PBEsol predicts that Ga3AlAs2P2 (Pmm2) has a volume of 21.4 Å³ per atom.
rev-vdW-DF2 predicts that AlSiS₃ (P-31m) has an electron effective mass m* of 0.24 m_0.
mTASK gives ScSb3Se4Te2 (Cm) a hole eff. mass (directional harmonic avg.) of 0.556 m_0.
r²SCAN gives SrAgSi (I-4m2) an ab-plane electron-phonon resistivity at 300 K of 154.4 μΩ-cm, a c-axis electron-phonon resistivity at 300 K of 126.5 μΩ-cm, an electron-phonon coupling strength λ of 1.037 and an electron mean free path λ (300 K) of 2.202 nm.
HISS+SOC predicts that Mg₂ScPd₂ (C2/m) (uniaxially strained by +0.8% along [001]) (remark: doubtful: it relaxed to a cell whose proportions differ from the given one's by over 8%) has a density of states within about 0.2 eV of the Fermi energy of 0.322 states/eV per atom, a strain-induced change in total energy of 0.301 meV/atom and a uniaxial stress (+ tensile, − compressive) of 0.683 GPa.
LAK predicts that SrNi₂Ga₃ (P6/mmm) has an E_f of -0.36 eV atom⁻¹.
PET-OMAD-S (machine-learned potential) predicts that SrCaRu₄P₄ (Cmmm) has a Voigt–Reuss–Hill shear modulus of 64.48 GPa, a polycrystalline Young's modulus (Hill) of 152.8 GPa, a highest phonon frequency at q = 0 for the cell used in the calculation of 411.8 cm⁻¹, an enthalpy of mixing ΔH_mix from the I4/mmm end members SrRu₂P₂ and CaRu₂P₂ of 15.80 meV/atom, a Poisson's ratio (Voigt–Reuss–Hill average) of 0.185 and a longitudinal sound velocity vl (polycrystalline) of 5.058 km/s.
r²SCAN predicts that BaPtGa₃ (I4mm) has a crystallographic density Dx of 8.238 g/cc, an average distance from each atom to its closest neighbor of 2.732 Å, a cell parameter a of 4.522 Å, a lattice parameter c of 10.68 Å and a mean first-shell distance at the Ga site of 2.646 Å.